Calculated properties

Ag3InGa2Se6 (silver indium gallium selenide) in #82, holes / HSE06 with spin–orbit coupling / absolute Seebeck coefficient S(T = 300 K) at doping level N = 1e+18 cm⁻³: 438 μV/K / absolute Seebeck coefficient S(T = 300 K) at doping level N = 1e+19 cm⁻³: 252 μV/K / absolute Seebeck coefficient S(T = 300 K) at doping level N = 1e+20 cm⁻³: 112 μV/K / absolute Seebeck coefficient S(T = 300 K) at doping level N = 1e+21 cm⁻³: 46 μV/K
BeBaSiO4 in #8, holes / HSE06 with spin–orbit coupling / absolute Seebeck coefficient S(T = 300 K) at doping level N = 1e+18 cm⁻³: 677 μV/K / absolute Seebeck coefficient S(T = 300 K) at doping level N = 1e+19 cm⁻³: 479 μV/K / absolute Seebeck coefficient S(T = 300 K) at doping level N = 1e+20 cm⁻³: 285 μV/K / absolute Seebeck coefficient S(T = 300 K) at doping level N = 1e+21 cm⁻³: 115 μV/K
gallium tantalate in #65, holes / HSE06 with spin–orbit coupling / absolute Seebeck coefficient S(T = 300 K) at doping level N = 1e+18 cm⁻³: 563 μV/K / absolute Seebeck coefficient S(T = 300 K) at doping level N = 1e+19 cm⁻³: 366 μV/K / absolute Seebeck coefficient S(T = 300 K) at doping level N = 1e+20 cm⁻³: 179 μV/K / absolute Seebeck coefficient S(T = 300 K) at doping level N = 1e+21 cm⁻³: 54 μV/K
YAgTe2 (yttrium silver telluride) in #113, holes / r²SCAN with spin–orbit coupling (remark: The undoped crystal's own electrons and holes change the coefficient by 10 μV/K or more up to 10¹⁸ per cm³ at 900 K, and the second set's often at heavier doping and lower temperature too. Those values hang on the gap, and on giving electrons and holes the same relaxation time. r2SCAN usually makes a gap too narrow. HSE06 gives these bands a gap of 1.38 eV) / absolute Seebeck coefficient S(T = 300 K) at doping level N = 1e+18 cm⁻³: 433 μV/K / absolute Seebeck coefficient S(T = 300 K) at doping level N = 1e+19 cm⁻³: 248 μV/K / absolute Seebeck coefficient S(T = 300 K) at doping level N = 1e+20 cm⁻³: 104 μV/K / absolute Seebeck coefficient S(T = 300 K) at doping level N = 1e+21 cm⁻³: 37 μV/K
wurtzite gallium phosphide in #186, holes / HSE06 with spin–orbit coupling / absolute Seebeck coefficient S(T = 300 K) at doping level N = 1e+18 cm⁻³: 457 μV/K / absolute Seebeck coefficient S(T = 300 K) at doping level N = 1e+19 cm⁻³: 271 μV/K / absolute Seebeck coefficient S(T = 300 K) at doping level N = 1e+20 cm⁻³: 117 μV/K / absolute Seebeck coefficient S(T = 300 K) at doping level N = 1e+21 cm⁻³: 37 μV/K
yttrium calcium oxyborate in #8, electrons in the conduction band / r²SCAN with spin–orbit coupling / absolute Seebeck coefficient S(T = 300 K) at doping level N = 1e+18 cm⁻³: -449 μV/K / absolute Seebeck coefficient S(T = 300 K) at doping level N = 1e+19 cm⁻³: -256 μV/K / absolute Seebeck coefficient S(T = 300 K) at doping level N = 1e+20 cm⁻³: -100 μV/K / absolute Seebeck coefficient S(T = 300 K) at doping level N = 1e+21 cm⁻³: -33 μV/K
Bi2Sn3Se6 (bismuth tin selenide) in #166, electrons in the conduction band / HSE06 with spin–orbit coupling / absolute Seebeck coefficient S(T = 300 K) at doping level N = 1e+18 cm⁻³: 66 μV/K / absolute Seebeck coefficient S(T = 300 K) at doping level N = 1e+19 cm⁻³: -110 μV/K / absolute Seebeck coefficient S(T = 300 K) at doping level N = 1e+20 cm⁻³: -81 μV/K
NbGa3 in I4/mmm, holes / HSE06 with spin–orbit coupling / absolute Seebeck coefficient S(T = 300 K) at doping level N = 1e+18 cm⁻³: -7 μV/K / absolute Seebeck coefficient S(T = 300 K) at doping level N = 1e+19 cm⁻³: -7 μV/K / absolute Seebeck coefficient S(T = 300 K) at doping level N = 1e+20 cm⁻³: -6 μV/K / absolute Seebeck coefficient S(T = 300 K) at doping level N = 1e+21 cm⁻³: 19 μV/K
tetragonal double perovskite GaSr2SbO6, electrons in the conduction band / HSE06 with spin–orbit coupling / absolute Seebeck coefficient S(T = 300 K) at doping level N = 1e+18 cm⁻³: -334 μV/K / absolute Seebeck coefficient S(T = 300 K) at doping level N = 1e+19 cm⁻³: -152 μV/K / absolute Seebeck coefficient S(T = 300 K) at doping level N = 1e+20 cm⁻³: -41 μV/K
HgGeSe in #156, electrons in the conduction band / r²SCAN with spin–orbit coupling (remark: The undoped crystal's own electrons and holes change the coefficient by 10 μV/K or more up to 10¹⁹ per cm³ at 300 K, up to 10¹⁹ at 600 K and up to 10²⁰ at 900 K, and the second set's often at heavier doping and lower temperature too. Those values hang on the gap, and on giving electrons and holes the same relaxation time. r2SCAN usually makes a gap too narrow. HSE06 gives these bands a gap of 0.20 eV) / absolute Seebeck coefficient S(T = 300 K) at doping level N = 1e+18 cm⁻³: -98 μV/K / absolute Seebeck coefficient S(T = 300 K) at doping level N = 1e+19 cm⁻³: -225 μV/K / absolute Seebeck coefficient S(T = 300 K) at doping level N = 1e+20 cm⁻³: -91 μV/K / absolute Seebeck coefficient S(T = 300 K) at doping level N = 1e+21 cm⁻³: -31 μV/K
LaMoO5 (lanthanum molybdenum oxide) in #14, holes / HSE06 with spin–orbit coupling (remark: The holes are so heavy that they may hop rather than move in bands, which the calculation assumes) / absolute Seebeck coefficient S(T = 300 K) at doping level N = 1e+18 cm⁻³: 780 μV/K / absolute Seebeck coefficient S(T = 300 K) at doping level N = 1e+19 cm⁻³: 582 μV/K / absolute Seebeck coefficient S(T = 300 K) at doping level N = 1e+20 cm⁻³: 383 μV/K / absolute Seebeck coefficient S(T = 300 K) at doping level N = 1e+21 cm⁻³: 175 μV/K
ThOs4As12 (thorium osmium arsenide) in #204, electrons in the conduction band / HSE06 with spin–orbit coupling / absolute Seebeck coefficient S(T = 300 K) at doping level N = 1e+18 cm⁻³: -637 μV/K / absolute Seebeck coefficient S(T = 300 K) at doping level N = 1e+19 cm⁻³: -440 μV/K / absolute Seebeck coefficient S(T = 300 K) at doping level N = 1e+20 cm⁻³: -246 μV/K / absolute Seebeck coefficient S(T = 300 K) at doping level N = 1e+21 cm⁻³: -86 μV/K
Cu2HgSiSe4 in Pmn21, electrons / HSE06 with spin–orbit coupling / absolute Seebeck coefficient S(T = 300 K) at doping level N = 1e+18 cm⁻³: -229 μV/K / absolute Seebeck coefficient S(T = 300 K) at doping level N = 1e+19 cm⁻³: -82 μV/K / absolute Seebeck coefficient S(T = 300 K) at doping level N = 1e+20 cm⁻³: -24 μV/K
LiBaGe2 in Pnma, electrons / r²SCAN with spin–orbit coupling (remark: The undoped crystal's own electrons and holes change the coefficient by 10 μV/K or more up to 10²¹ per cm³ at 300 K, up to 10²¹ at 600 K and up to 10²¹ at 900 K, and the second set's often at heavier doping and lower temperature too. Those values, of which some even have their sign reversed, hang on the overlap, and on giving electrons and holes the same relaxation time. r2SCAN can close a real gap. HSE06 gives these bands no gap) / absolute Seebeck coefficient S(T = 300 K) at doping level N = 1e+18 cm⁻³: 1 μV/K / absolute Seebeck coefficient S(T = 300 K) at doping level N = 1e+19 cm⁻³: 1 μV/K / absolute Seebeck coefficient S(T = 300 K) at doping level N = 1e+20 cm⁻³: 1 μV/K / absolute Seebeck coefficient S(T = 300 K) at doping level N = 1e+21 cm⁻³: 2 μV/K
thorium silicate in #14, holes / HSE06 with spin–orbit coupling / absolute Seebeck coefficient S(T = 300 K) at doping level N = 1e+18 cm⁻³: 628 μV/K / absolute Seebeck coefficient S(T = 300 K) at doping level N = 1e+19 cm⁻³: 430 μV/K / absolute Seebeck coefficient S(T = 300 K) at doping level N = 1e+20 cm⁻³: 237 μV/K / absolute Seebeck coefficient S(T = 300 K) at doping level N = 1e+21 cm⁻³: 75 μV/K
AgCd2GaS4 (silver cadmium gallium sulfide) in #31, electrons in the conduction band / r²SCAN with spin–orbit coupling / absolute Seebeck coefficient S(T = 300 K) at doping level N = 1e+18 cm⁻³: -269 μV/K / absolute Seebeck coefficient S(T = 300 K) at doping level N = 1e+19 cm⁻³: -104 μV/K / absolute Seebeck coefficient S(T = 300 K) at doping level N = 1e+20 cm⁻³: -28 μV/K
TmCuPb in P63mc, holes / r²SCAN with spin–orbit coupling (remark: The undoped crystal's own electrons and holes change the coefficient by 10 μV/K or more up to 10²⁰ per cm³ at 300 K, up to 10²¹ at 600 K and up to 10²¹ at 900 K, and the second set's often at heavier doping and lower temperature too. Those values, of which some even have their sign reversed, hang on the overlap, and on giving electrons and holes the same relaxation time. r2SCAN can close a real gap. In the DFT code and without spin-orbit coupling, HSE06 gives these bands no gap) / absolute Seebeck coefficient S(T = 300 K) at doping level N = 1e+18 cm⁻³: -14 μV/K / absolute Seebeck coefficient S(T = 300 K) at doping level N = 1e+19 cm⁻³: -14 μV/K / absolute Seebeck coefficient S(T = 300 K) at doping level N = 1e+20 cm⁻³: -14 μV/K / absolute Seebeck coefficient S(T = 300 K) at doping level N = 1e+21 cm⁻³: 4 μV/K
silver orthovanadate in #121, electrons in the conduction band / HSE06 with spin–orbit coupling / absolute Seebeck coefficient S(T = 300 K) at doping level N = 1e+18 cm⁻³: -444 μV/K / absolute Seebeck coefficient S(T = 300 K) at doping level N = 1e+19 cm⁻³: -250 μV/K / absolute Seebeck coefficient S(T = 300 K) at doping level N = 1e+20 cm⁻³: -90 μV/K
GaSr2BaO4F in #140, holes / r²SCAN with spin–orbit coupling / absolute Seebeck coefficient S(T = 300 K) at doping level N = 1e+18 cm⁻³: 713 μV/K / absolute Seebeck coefficient S(T = 300 K) at doping level N = 1e+19 cm⁻³: 514 μV/K / absolute Seebeck coefficient S(T = 300 K) at doping level N = 1e+20 cm⁻³: 318 μV/K / absolute Seebeck coefficient S(T = 300 K) at doping level N = 1e+21 cm⁻³: 132 μV/K
lead zirconate in #99, electrons in the conduction band / HSE06 with spin–orbit coupling / absolute Seebeck coefficient S(T = 300 K) at doping level N = 1e+18 cm⁻³: -367 μV/K / absolute Seebeck coefficient S(T = 300 K) at doping level N = 1e+19 cm⁻³: -179 μV/K / absolute Seebeck coefficient S(T = 300 K) at doping level N = 1e+20 cm⁻³: -51 μV/K
Ba2Sr(BO3)2 in C2/m, holes / HSE06 with spin–orbit coupling / absolute Seebeck coefficient S(T = 300 K) at doping level N = 1e+18 cm⁻³: 676 μV/K / absolute Seebeck coefficient S(T = 300 K) at doping level N = 1e+19 cm⁻³: 478 μV/K / absolute Seebeck coefficient S(T = 300 K) at doping level N = 1e+20 cm⁻³: 282 μV/K / absolute Seebeck coefficient S(T = 300 K) at doping level N = 1e+21 cm⁻³: 117 μV/K
15R-zinc sulfide, electrons in the conduction band / r²SCAN with spin–orbit coupling / absolute Seebeck coefficient S(T = 300 K) at doping level N = 1e+20 cm⁻³: -31 μV/K
calcium orthovanadate in #166, electrons in the conduction band / r²SCAN with spin–orbit coupling / absolute Seebeck coefficient S(T = 300 K) at doping level N = 1e+18 cm⁻³: -695 μV/K / absolute Seebeck coefficient S(T = 300 K) at doping level N = 1e+19 cm⁻³: -497 μV/K / absolute Seebeck coefficient S(T = 300 K) at doping level N = 1e+20 cm⁻³: -301 μV/K / absolute Seebeck coefficient S(T = 300 K) at doping level N = 1e+21 cm⁻³: -122 μV/K
SnP2O7 in P-1, holes / r²SCAN with spin–orbit coupling (remark: The holes are so heavy that they may hop rather than move in bands, which the calculation assumes) / absolute Seebeck coefficient S(T = 300 K) at doping level N = 1e+18 cm⁻³: 739 μV/K / absolute Seebeck coefficient S(T = 300 K) at doping level N = 1e+19 cm⁻³: 541 μV/K / absolute Seebeck coefficient S(T = 300 K) at doping level N = 1e+20 cm⁻³: 345 μV/K / absolute Seebeck coefficient S(T = 300 K) at doping level N = 1e+21 cm⁻³: 164 μV/K
Sc2AlF9 (scandium aluminum fluoride) in #164, electrons in the conduction band / HSE06 with spin–orbit coupling / absolute Seebeck coefficient S(T = 300 K) at doping level N = 1e+18 cm⁻³: -823 μV/K / absolute Seebeck coefficient S(T = 300 K) at doping level N = 1e+19 cm⁻³: -625 μV/K / absolute Seebeck coefficient S(T = 300 K) at doping level N = 1e+20 cm⁻³: -427 μV/K / absolute Seebeck coefficient S(T = 300 K) at doping level N = 1e+21 cm⁻³: -230 μV/K
AgOCN in P21/m, electrons / HSE06 with spin–orbit coupling / absolute Seebeck coefficient S(T = 300 K) at doping level N = 1e+18 cm⁻³: -585 μV/K / absolute Seebeck coefficient S(T = 300 K) at doping level N = 1e+19 cm⁻³: -388 μV/K / absolute Seebeck coefficient S(T = 300 K) at doping level N = 1e+20 cm⁻³: -203 μV/K / absolute Seebeck coefficient S(T = 300 K) at doping level N = 1e+21 cm⁻³: -79 μV/K
Sb2F7 in P21/m, electrons / r²SCAN with spin–orbit coupling / absolute Seebeck coefficient S(T = 300 K) at doping level N = 1e+18 cm⁻³: -649 μV/K / absolute Seebeck coefficient S(T = 300 K) at doping level N = 1e+19 cm⁻³: -451 μV/K / absolute Seebeck coefficient S(T = 300 K) at doping level N = 1e+20 cm⁻³: -260 μV/K / absolute Seebeck coefficient S(T = 300 K) at doping level N = 1e+21 cm⁻³: -93 μV/K
Zn2BaSi2O7 in #63, holes / HSE06 with spin–orbit coupling / absolute Seebeck coefficient S(T = 300 K) at doping level N = 1e+18 cm⁻³: 642 μV/K / absolute Seebeck coefficient S(T = 300 K) at doping level N = 1e+19 cm⁻³: 444 μV/K / absolute Seebeck coefficient S(T = 300 K) at doping level N = 1e+20 cm⁻³: 249 μV/K / absolute Seebeck coefficient S(T = 300 K) at doping level N = 1e+21 cm⁻³: 76 μV/K
Ag3TaTe4 (silver tantalum telluride) in #215, electrons in the conduction band / r²SCAN with spin–orbit coupling (remark: The undoped crystal's own electrons and holes change the coefficient by 10 μV/K or more up to 10¹⁸ per cm³ at 900 K, and the second set's often at heavier doping and lower temperature too. Those values hang on the gap, and on giving electrons and holes the same relaxation time. r2SCAN usually makes a gap too narrow. HSE06 gives these bands a gap of 1.75 eV) / absolute Seebeck coefficient S(T = 300 K) at doping level N = 1e+18 cm⁻³: -618 μV/K / absolute Seebeck coefficient S(T = 300 K) at doping level N = 1e+19 cm⁻³: -420 μV/K / absolute Seebeck coefficient S(T = 300 K) at doping level N = 1e+20 cm⁻³: -227 μV/K / absolute Seebeck coefficient S(T = 300 K) at doping level N = 1e+21 cm⁻³: -65 μV/K
CdP4 in P21/c, electrons / r²SCAN with spin–orbit coupling (remark: The undoped crystal's own electrons and holes change the coefficient by 10 μV/K or more up to 10¹⁸ per cm³ at 600 K and up to 10¹⁹ at 900 K, and the second set's often at heavier doping and lower temperature too. Those values hang on the gap, and on giving electrons and holes the same relaxation time. r2SCAN usually makes a gap too narrow. HSE06 gives these bands a gap of 1.03 eV) / absolute Seebeck coefficient S(T = 300 K) at doping level N = 1e+18 cm⁻³: -482 μV/K / absolute Seebeck coefficient S(T = 300 K) at doping level N = 1e+19 cm⁻³: -289 μV/K / absolute Seebeck coefficient S(T = 300 K) at doping level N = 1e+20 cm⁻³: -129 μV/K / absolute Seebeck coefficient S(T = 300 K) at doping level N = 1e+21 cm⁻³: -34 μV/K
AlNaSi2O6 jadeite, holes / HSE06 with spin–orbit coupling / absolute Seebeck coefficient S(T = 300 K) at doping level N = 1e+18 cm⁻³: 717 μV/K / absolute Seebeck coefficient S(T = 300 K) at doping level N = 1e+19 cm⁻³: 519 μV/K / absolute Seebeck coefficient S(T = 300 K) at doping level N = 1e+20 cm⁻³: 326 μV/K / absolute Seebeck coefficient S(T = 300 K) at doping level N = 1e+21 cm⁻³: 164 μV/K
hafnium trisulfide in #63, electrons in the conduction band / HSE06 with spin–orbit coupling / absolute Seebeck coefficient S(T = 300 K) at doping level N = 1e+18 cm⁻³: -505 μV/K / absolute Seebeck coefficient S(T = 300 K) at doping level N = 1e+19 cm⁻³: -308 μV/K / absolute Seebeck coefficient S(T = 300 K) at doping level N = 1e+20 cm⁻³: -127 μV/K / absolute Seebeck coefficient S(T = 300 K) at doping level N = 1e+21 cm⁻³: -32 μV/K